RPA@r2SCAN gives IrCo5Nb2 (I4/mmm) an E_form of -0.17 eV atom⁻¹.
GGA-PBEsol predicts that La5Sn3O (P63/mcm) has an electronic DOS in a window of about ±0.4 eV centered on the Fermi energy of 0.725 states/eV per atom.
HSE gives lead-site tellurium (3-fold site) in Pb3O4 (P42/mbc) (1-in-12 replacement) (remark: doubtful: it includes the strain energy of another functional's geometry) a substitution energy E_sub of 0.77 eV.
GGA-PBEsol predicts that Ag4La5 (C2/m) has a bulk modulus of 47 GPa.
GGA-PBEsol predicts that a neutral missing arsenic atom in La2AsSe (P4/mmm) (relative to the pure elements, supercell of 32 atoms) has a defect formation energy of 3.69 eV.
r2SCAN+rVV10 gives Zn2CdMgTe4(11-20) (P3m1) (t_film = 11.0 Å) a calculated band gap of 2.37 eV.
GGA-PBEsol predicts that a film, in (100) orientation, of ZnRuBaP (roughly 8 angstroms thick, using the ordered phase's crystallographic axes) has a lattice constant a of 3.966 Å, a b of 11.73 Å, a mean nearest-neighbour distance of 2.552 Å and a vertical height h between the lowest and highest atoms of 6.405 Å.
r²SCAN predicts that PdPt2Co(110) (P4/mmm) (t_film = 7.6 Å) has a net magnetization of 0.77 μB/atom.
mBEEF gives a neutral missing oxygen atom (next to 1 Mn and 1 Ta) in TaMnBa4O8 (Cmmm) (supercell size: 28 atoms) a total magnetization of the cell of 8 μ_B and a maximum local spin moment of 4.288 μ_B.
optB86b-vdW gives Pb3MgZnSn3S8 (Cm) a calculated band gap of 0.60 eV.
r2SCAN+rVV10 predicts that Cu2NiSc3(010) (Cmmm) (t_film = 13.4 Å) has a surface energy σ of 1.58 J m-2.
PBEsol+DMFT gives sulfur-site bromine (next to 1 Mg and 3 Y) in CrY3Mg2S8 (R-3m) (1-in-16 replacement) a largest paramagnetic-state d-shell local moment at long times of 3.945 μ_B and a largest equal-time local magnetic moment of any d shell of 4.052 μ_B.